Simulation summary

According to r2SCAN-D4//ωB97X-D3(BJ), the reaction TeO2F(g) + e⁻ → TeO2(g) + F⁻(g) (remark: not checked against measurements) has a 0 K thermochemical threshold energy of -0.67 eV.
According to ωB97M-V/SMD//B3LYP-D4, the aqueous oxidation of the Si-Ge bond of Si(OSiH3)3-GeH3 (a cluster model of SiGe under its native oxide) by H2O2 (3 further explicit waters, etchant at 1 mol/L, an alternative to the lowest path found, multistep oxidation) (remark: this method missed its lab check; a structure keeps a stray imaginary mode; ωB97M-V's barriers for Ge and SiGe are far above those from measured etch rates) has an overall free-energy barrier ΔG‡ (25 °C, largest climb from the reactants or any earlier minimum) of 112.1 kJ mol⁻¹.
At the DFT-r2SCAN level, a Ga atom (bonded to 5 O at 1.84 to 2.11 Å) in amorphous Ga-Zn oxide (Ga:Zn = 5:1) (defect-free, quenched sample 1) (remark: such values missed their lab check; a learned potential made the glass) shows a ⁷¹Ga QCC (C_Q) of 13.5 MHz and a ηQ of 0.79.
At the transition-state theory on rev-vdW-DF2//r2SCAN+rVV10 level, the reaction Ge2H6 → GeH2(GeH3)* + H* on pristine Ge(100) with tilted dimers in a p(2×2) arrangement (10 Pa gas pressure, 1.28 nm² cell) (remark: this method missed its lab check on sticking probabilities; a lower path may exist; with estimated vibrations) shows an Arrhenius Ea of the reaction from the adsorbed state at 250 °C of 0.49 eV, a lg(k/s⁻¹) for the reaction starting from the adsorbed state, 250 °C of 9.4, a log10(k_rev/s⁻¹) at 250 °C of 0.6 and a log10 of the forward rate per site in s⁻¹ at 250 °C, ignoring the reverse reaction of 1.7.
At the HSE06 on r2SCAN+rVV10 geometries level, wurtzite ZnO with Ca on 50% of the cation sites (stress-free, one quasi-random Zn24Ca24O48 cell, lowest unconstrained path found for polarization reversal in 48 formula units) (remark: not checked against measurements) shows a ferroelectric switching barrier of 15.9 meV per formula unit.
According to PBEsol (partly with r2SCAN force constants) + T-matrix and Boltzmann transport, a silver-on-aluminum substitution (Ag_Al) in AlN (-2 charge state, 1 × 10²⁰ defects per cm³, excluding scattering by free carriers, isotropic average) (remark: the same calculation in r2SCAN missed its lab check on dopants that give free carriers; the defect's scattering is probably a little low; from a small supercell, whose images affect the defect strongly) has a thermal conductivity (lattice part, 200 K) of 137 W m-1 K-1, a thermal conductivity (lattice part, 400 K) of 88.9 W m-1 K-1 and a thermal conductivity (lattice part, 600 K) of 66.6 W m-1 K-1.
At the scalar-relativistic r2SCAN level, a pair of neutral Na and Nb atoms in vacuum (lowest-lying state found, unrestricted orbitals) shows a number of spin-up minus spin-down electrons with the atoms 1.1 Å apart of 4, a number of spin-up minus spin-down electrons with the atoms 1.2 Å apart of 4, a number of spin-up minus spin-down electrons with the atoms 1.3 Å apart of 4, a number of spin-up minus spin-down electrons with the atoms 1.4 Å apart of 4, a number of spin-up minus spin-down electrons with the atoms 1.5 Å apart of 4 and a number of spin-up minus spin-down electrons with the atoms 2 Å apart of 6.
At the DFT-r2SCAN level, Heusler Pd2ZrAl (Fm-3m) (remark: not checked against measurements; the lattice has imaginary phonons at 295 K in one or more functionals) shows a Pd d-orbital share of the PDOS at EF of 33 %.
According to r2SCAN+rVV10, Ir_2 cluster on monolayer MoSe2 (most favorable adsorption geometry found, cluster unreacted with the surface) (remark: this method missed its lab check; rests on an intact structure that is metastable against reacting with the surface; the program warned about an electronic state) has a cluster binding energy per atom vs. separated adatoms on the surface (positive = bound) of 0.45 eV, a dissociation energy for loss of one atom as an isolated adatom of 0.90 eV, an energy per metal atom referenced to the bulk phase of the metal of 4.24 eV and a per-atom atomisation energy of the adsorbed cluster into gas-phase atoms, leaving the clean slab of 3.34 eV.
According to optB88-vdW on rev-vdW-DF2 geometries, an ordered monolayer of the carboxylic acid C11H5F17O2 (R-COOH → RCOO* + H*, R = 1H,1H,2H,2H-perfluorodecyl, H* on a surface anion) on bare monoclinic HfO2(001) (remark: this kind of calculation missed its lab check; at one density or more, includes a rearrangement of the surface) has a coverage Γ of lowest E per molecule (tested at 1.9, 2.53 and 3.79) of 1.90 molecules/nm².
According to r2SCAN+rVV10, Ge/Co(0001) (single adatom) (remark: not checked against measurements) has an adatom adsorption energy, E_ads = E(slab+atom) − E(slab) − E(atom) of -4.554 eV.
At the HSE06-D3(BJ)//r2SCAN+rVV10 level, the reaction Al (adatom) + In (top layer) → Al (top layer) + In (adatom) (an adatom's exchange into the top layer) on clean (110)-oriented InAs surface (1.57 nm² surface cell) (remark: not checked against measurements; its electronic state is in doubt) shows a ΔrE of -0.86 eV.
At the ωB97M-V/SMD//B3LYP-D4 level, the hydrolytic cleavage by H3O⁺(aq) of the Si–N bond in Si(OSiH3)(NH2)2-NHSiH3 (a molecular model of SiO_xN_y) (associative pathway, 3 additional explicit waters, etchant concentration 1 mol/L) (remark: this method missed its lab check) shows an electronic energy of the adduct (third intermediate) referenced to the infinitely separated reactants of -150.5 kJ mol⁻¹, an electronic energy of the fourth transition state relative to the separated reactants (Si-O forms) of -112.3 kJ/mol, a ΔE(INT4, adduct) vs. separated reactants of -125.1 kJ mol⁻¹, an electronic energy of the fifth transition state relative to the separated reactants (3 H transfers) of -98.2 kJ/mol, an electronic energy of the 5th intermediate (adduct) minus the sum of the electronic energies of the isolated reactants of -169.8 kJ mol⁻¹ and an electronic energy of the sixth transition state relative to the separated reactants (Si-N breaks) of -145.6 kJ/mol.
At the rev-vdW-DF2//r2SCAN+rVV10 level, the reaction PH2* + H* → PH* + H2(g) (elimination from an adsorbed fragment; the group's H leaves with the other site's H) at the two atoms of one dimer (Ge-PH2 and Ge-H) on H-terminated Si(001)-(2×1) except at the reaction site (2.36 nm² surface cell) (remark: not checked against measurements; a spin crossing wasn't calculated; its electronic state is in doubt) shows an energy barrier of 1.88 eV and an overall activation energy, largest rise from any state to a later one, with desorption included of 1.99 eV.
At the HSE06 on r2SCAN geometries level, an O atom (bonded to 1 In, 1 Ga and 1 Zn; 2.56 Å from the defect) at an O vacancy holding one H (charge -1; as H on metal; the missing O was bonded to 1 In and 3 Ga; nearest metals Ga at 1.8 Å, Ga at 2.2 Å, In at 2.2 Å, Ga at 2.4 Å and Ga at 3.0 Å) in amorphous phase of In-Ga-Zn-O with 1:3:2 cation stoichiometry (remark: such values missed their lab check; a learned potential made the glass; metals trap two of the electrons, and in HSE06 such forms are almost never as stable as charge +1; includes a lasting rearrangement of the glass) shows an electric quadrupole coupling constant C_Q of the O-17 nucleus of 3.96 MHz.
According to binary-encounter-Bethe (BEB) theory on Hartree-Fock orbitals with an ωB97M-V threshold, gaseous MoO (name: molybdenum monoxide) (remark: not checked against measurements; Hartree-Fock's electronic state may differ from DFT's) has an electron-impact TICS at 50 eV of 6.32 Å², an electron-impact TICS at 70 eV of 6.58 Å², an electron-impact TICS at 100 eV of 6.42 Å², an electron-impact TICS at 200 eV of 5.21 Å², an electron-impact TICS at 500 eV of 3.15 Å² and an electron-impact TICS at 1000 eV of 1.93 Å².